[PBE] Nd2MgTe4 [Fd-3m]: formation energy = -1.2 eV per atom
[PBE] TbIrAl4Si2 [P4/mmm]: formation energy = -0.6 eV per atom
[HSEsol] Rb3Au3Sb2 [R-3m]: formation energy = -0.5 eV per atom
[r2SCAN] CaH(NH2) [P212121]: formation energy = -0.6 eV per atom
[r2SCAN+U] Ba2CoGeO6 [P21]: formation energy = -2.2 eV per atom
[r2SCAN+rVV10] LiAuSe [Cmcm]: formation energy = -0.6 eV per atom
[r2SCAN] perovskite-type NdRh3B: formation energy = -0.8 eV per atom
[PBEsol] CeNH [F-43m]: formation energy = -1.1 eV per atom
[r2SCAN] KMgP [P63/mmc]: formation energy = -0.7 eV per atom
[r2SCAN] YNiAlB [Cmcm]: formation energy = -0.5 eV per atom
[r2SCAN] TlIO4 [I41/a]: formation energy = -0.4 eV per atom
[r2SCAN] Mn3Ru3BAs2 [P-6]: formation energy = -0.3 eV per atom
[HSE06] Li2ZnO2 [P-4m2]: formation energy = -1.7 eV per atom
[r2SCAN] Gd2FeAl3 [R-3m]: formation energy = -0.4 eV per atom
[r2SCAN] EuGd2TlN [P4/mmm]: formation energy = -1.0 eV per atom
[PBE] Ba2CdP2 [Ibam]: formation energy = -0.9 eV per atom
[HSEsol] MgPo (magnesium polonide) [P42/mnm]: formation energy = -0.7 eV per atom
[PBE] ScHfRhPt [F-43m]: formation energy = -1.0 eV per atom
[r2SCAN] NaMoF4 [P21/c]: formation energy = -2.7 eV per atom
[r2SCAN] Na2CoO2 [Pnma]: formation energy = -1.3 eV per atom
[PBE] MnS3 [P-1]: formation energy = -0.3 eV per atom
[PBE] TlBiF4 [P3121]: formation energy = -2.2 eV per atom
[r2SCAN+U] VClF [I41md]: formation energy = -2.2 eV per atom
[r2SCAN] RbIrF8 [C2]: formation energy = -1.7 eV per atom
[r2SCAN+rVV10] Rb2SnO2 [P212121]: formation energy = -1.6 eV per atom
[PBE] KB2H7 [Pmn21]: formation energy = -0.2 eV per atom
[r2SCAN+rVV10] Na3TaS4 (sodium tetrathiotantalate) [P-43n]: formation energy = -1.3 eV per atom
[r2SCAN] MgMn2Rh3O8 [R-3m]: formation energy = -1.6 eV per atom
[r2SCAN+rVV10] Se4S5 [C2]: formation energy = 0.0 eV per atom
[r2SCAN+rVV10] Cr3TeBr7 [P3m1]: formation energy = -1.0 eV per atom
[r2SCAN] LuBi2O4I [P4/mmm]: formation energy = -2.1 eV per atom
[r2SCAN+rVV10] KAuI2 (potassium diiodoaurate) [P21/c]: formation energy = -0.8 eV per atom